DD-r2SCAN gives a N dopant on an O site in θ-alumina (space group C2/m, no. 12) (on the O site with 3 Al neighbours at a mean 1.79 Å, net spin 1 μB at charge 0 and 0 μB at charge -1, in a metastable form at charge -1) (remark: such values missed their lab check) a vertical PL energy, conduction band electron captured by the defect at q = 0 of 2.65 eV, a vertical absorption energy for exciting an electron from the defect at charge -1 to the conduction band of 5.44 eV, a vertical PL energy, valence band hole captured by the defect at q = -1 of 3.22 eV and a vertical absorption energy for exciting a valence band electron to the defect at charge 0 of 6.00 eV.
HSE06 gives a vacancy on the O sublattice adjacent to H in an interstitial position in monoclinic hafnium oxide (space group P2$_1$/c, no. 14) (on the O site with 3 Hf neighbours at a mean 2.08 Å, net spin 1 μB at charge +2 and 0 μB at charge +1, in a metastable form at charge +2) (remark: one charge is never the lowest (negative U); the pair isn't bound at some charges; the host itself traps this carrier about as well) a (2+/+) defect level above the top of the valence band of 0.07 eV and a (2+/+) defect level below the bottom of the conduction band of 5.65 eV.
ωB97M-V/SMD//B3LYP-D4 predicts that Sn-O bond breaking by H$_2$O$_2$(aq), without O-O scission, in SnO$_2$ modeled as a SnF$_3$-OSn(OH)$_3$ cluster (3 further explicit waters, etchant at 1 mol/L, a path on which the metal first binds the new group) (remark: this method missed its lab check; the change with temperature is unreliable; the metal has fewer neighbors than in many solids, so may react far more easily than its film; the metal may hold too few waters; ωB97M-V's barriers on metals are below measured ones; forms with a further bridge, which can be much lower, were left out) has a Δ‡G at 80 °C (greatest increase from the reactants or any preceding local minimum, counting those off the path) of 59.7 kJ/mol and a log10(k$_{Eyring}$/s⁻¹) per bond at 80 °C with 1 mol/L etchant of 4.0.
PBEsol at r2SCAN's lattice predicts that a N dopant on an As site adjacent to a Si dopant on a Ga site in ZB gallium arsenide (charge -1, Cs symmetry) has a length of the Si–N bond at the defect center in a supercell of 64 lattice sites with single-k-point sampling of 1.736 Å.
ωB97M-V//r2SCAN+rVV10 predicts that the etch step (*O)3SiF + HF(g) + NH3(g) → (*O)2SiF2 + *OH + NH3(g) (HF breaking the Si-O back bond, with NH3 as the proton's relay) on hydroxylated α-cristobalite SiO$_2$(101) with 4.9 single silanols per nm² (1.63 nm² cell) (remark: r2SCAN+rVV10 missed its lab check on barriers) has an activation energy E$_a$, referenced to the adsorbed state of 1.07 eV, a transition-state energy relative to the separated reactants of -0.37 eV and a barrier for the reverse step, starting from an intermediate of 0.42 eV.
optB88-vdW//rev-vdW-DF2 predicts that the reaction Sc(Me-amd)Cp2* → Sc(Me-amd)(Cp)* + (Cp)* on Al/Sc-terminated Al3Sc(111) precovered with 2.0 (Cp) per nm² (2.03 nm² cell, Me-amd: N,N'-dimethylacetamidinate) (remark: the same calculation in rev-vdW-DF2 missed its lab check on clean surfaces' barriers; the path may rise further; any barrier to entering the layer is left out; only an estimate, as no saddle converged) has an energy of the activated complex relative to the reactant in the gas phase of -0.63 eV.
r2SCAN+rVV10 with HSE06 band edges predicts that a Ta dopant on a Mg site in tetragonal ordered Mg$_{0.5}$Zn$_{0.5}$Se (space group P-4m2, no. 115) (an ordered alloy) has an E$_{ZPL}$ (electron capture, initial charge +2) of 1.64 eV, a relaxation energy for electron capture in charge state +2 of 0.31 eV, an average vibrational quantum for electron capture by a centre of charge +2 of 27 meV, a lower limit on the Huang–Rhys factor for electron capture by a center of charge +2 of 11.6, a classical NMP barrier (e⁻ capture, initial charge state +2) of 1.42 eV and a spectral width of the emission at T = 300 K (e⁻ capture, initial q = +2) of 0.31 eV.
r2SCAN+rVV10 predicts that the etch step (*Ge)GeH3 + HF(g) → *GeH + GeH3F(g) (HF breaking the last Ge-Ge back bond) on (111)-oriented germanium in which every top surface atom carries one H atom (1.25 nm² cell) (remark: this method missed its lab check on barriers) has a forward barrier from the adsorbed state of 1.75 eV, a transition-state energy relative to the separated reactants of 1.58 eV and an energy barrier for the back reaction from the adsorbed product complex of 1.63 eV.
optB88-vdW//rev-vdW-DF2 predicts that the elementary step CH$_3$CH$_2$I* ⟶ CH$_2$CH$_2$I* + H* on a Ru(0001) surface precovered with 1,5-cyclooctadiene at 1.3 nm⁻² (1.59 nm² cell, cod: 1,5-cyclooctadiene) (remark: the same calculation in rev-vdW-DF2 missed its lab check on clean surfaces' barriers; any barrier to entering the layer is left out; the saddle is mainly another motion than the bond's breaking; a reactant or product has no intact minimum; further bonds break past the saddle) has an energy of the activated complex relative to the reactant in the gas phase of -1.13 eV.
rev-vdW-DF2 predicts that the reaction Mo(CH2CHCH2)Cp(CO)2* → MoCp(CO)2* + CH2CHCH2* on Mo(110) precovered with 11.4 O per nm² (1.75 nm² cell) (remark: this method missed its lab check on clean surfaces' barriers; the layer has a lower arrangement that the search missed; the layer rearranges into a higher form than its reference, and a lower one may exist; the clean surface's value is doubtful) has a ΔΔE_TS (covered − clean, each vs. gas phase) of 3.78 eV.
HSE06 on r2SCAN geometries predicts that a Ga atom (bonded to 4 O; to 5 O without the defect; 3.30 Å from the defect) at an O vacancy holding one H (charge -1; as H on metal; the missing O was bonded to 2 Ga and 2 Zn; nearest metals Zn at 1.6 Å, Ga at 1.8 Å, Ga at 2.1 Å, Zn at 2.2 Å and Ga at 3.2 Å) in a-GaZnO (Ga:Zn = 5:1) (remark: such values missed their lab check; a learned potential made the glass; metals trap two of the electrons) has a gallium-71 quadrupolar coupling C_Q of -21.9 MHz.
RPBE//rev-vdW-DF2 gives the dissociation step O$_2$(a) → 2 O(a) over Ir(211) with a Cp ligand density of 1.6 nm⁻² (1.82 nm² cell) (remark: the clean surface's value is doubtful; the clean surface's cell may differ in width) a ΔΔE_TS (covered − clean, each vs. gas phase) of -0.03 eV.
BEEF-vdW on rev-vdW-DF2 geometries gives an ordered monolayer of the carboxylic acid C7HF5O2 (R-COOH → RCOO* + H*, R = pentafluorophenyl, H* on a surface anion) on bare anatase TiO2(101) (3.45 molecules per nm², 2 per cell) (remark: not checked against measurements) a per-molecule reaction energy ΔE$_r$ (from the uncoated surface and gaseous reactant, ΔE$_r$ < 0 favorable) of -1.31 eV.
rev-vdW-DF2 gives WCl$_6$ on Si-terminated tetragonal WSi$_2$(112) in the presence of preadsorbed iodine (4.8 × 10¹⁴ atoms/cm²) (1.24 nm² cell) (remark: this method missed its lab check on clean surfaces; the layer rearranges into a higher form than its reference, and a lower one may exist) an E$_{ads}$ (negative if bound) of -0.48 eV.
r2SCAN+rVV10 gives the reaction OH* + H2S → SH* + H2O (surface group's replacement) on hydroxylated β-Ga2O3(010), with 5.8 terminal OH and 5.8 bridging OH per nm² (1.37 nm² cell) a TS distance between the H and O atoms that become bonded of 1.34 Å, a TS distance between the Ga and S atoms that become bonded of 2.58 Å, a transition-state interatomic distance of the S–H bond broken in the reaction of 1.55 Å, a transition-state interatomic distance of the Ga–O bond broken in the reaction of 2.01 Å and a lower-bound estimate of the transition structure's imaginary frequency of 731 1/cm.
HSE06 on r2SCAN+rVV10 geometries predicts that Ge-doped monoclinic Hf$_{0.75}$Zr$_{0.25}$O$_2$ (P21/c) with 3.12% of cation sites substituted (stress-free, one quasi-random Hf23Zr8GeO64 cell) (remark: not checked against measurements) has an energy relative to the polar o-phase (Pca2_1) of -65.3 meV per formula unit.
HSE06 ΔSCF on r2SCAN geometries gives a Ge dopant on an Al site adjacent to a S dopant on a N site in w-aluminum nitride (charge 0, atom: Ge with 3 N at 2.00 Å, 2 Al at 2.47 to 2.48 Å and 1 S at 2.49 Å, part of the defect) (remark: such values missed their lab check) a Ge 2p XPS chemical shift vs. Ge on the Al site (q = +1) of -2.15 eV.
rev-vdW-DF2 gives cleavage of SiH$_3$Cl* into SiH$_2$Cl* + H* on a CoSi$_2$(111) slab terminated by Si and pre-covered by 3.4 acac per nm² (1.49 nm² cell, acac: acetylacetonate) (remark: the layer has a lower arrangement that the search missed; a lower path, on which other bonds change too, may exist; a lower path may have been missed; DFT didn't follow the whole path) a stretched Si-H bond length in the TS geometry (bond breaking) of 1.66 Å, an abs(ν$_{imag}$) at the TS, rigid slab of 332 1/cm, a q$_{Bader}$(ads) at the TS of -0.30 e and a ZPE difference between transition state and initial state of -0.08 eV.
r2SCAN+rVV10 predicts that the etch step *Sn + *OH + HBr(g) → *Sn-Br + H2O(g) (HBr turning OH into H2O) on hydroxylated rutile SnO2(110), with 4.7 terminal OH and 4.7 bridging OH per nm² (1.29 nm² cell) (remark: sensitive to the slab's thickness) has a newly formed Sn–Br bond distance in the product state of 2.59 Å.
PBEsol ΔSCF on r2SCAN+rVV10 geometries gives a surface Si atom (bonded to 3 Si, and to B of the adsorbate; 1.2 Å below the adsorbate-free surface's top heavy atom) beside reacted BCl3 (split into BCl2 (on Si) and Cl (on Si)) on bare Si(111), with adatoms and rest atoms (2×2) (coverage 0.65 per nm²) (remark: its lab check passed, but had no case like this; the real surface's full reconstruction is left out; other products may be lower) a BE(Si 2p3/2) relative to E$_{vac}$ of the surface prior to adsorption (single-line experimental calibration) of 104.09 eV and a Si 2p3/2 BE shift from the substrate signal of -0.14 eV.
PBEsol predicts that diffusion of the interstitial O along the (113) twin boundary in C54 TiSi2 (with a the shortest axis and c the longest) (remark: not checked against measurements) has a segregation energy referenced to the identical defect in bulk TiSi$_2$ (negative values favor segregation) of -2.05 eV.
TASK gives interstitial B near the Si(001)/Si$_4$O$_5$N$_2$ interface (0.5 Å into the amorphous Si4O5N2 from interface 2, bonded to 1 O + 2 Si at charge +1, bonded to 1 N + 1 O + 1 Si at charge -1) (remark: one site in one model; shallow levels aren't counted; includes a wider rearrangement of the stack; its depth differs with its charge) an equilibrium charge state at E$_F$ = E$_{VBM}$ of Si of 1 e and an equilibrium charge state at E$_F$ = E$_C$ in Si of -1 e.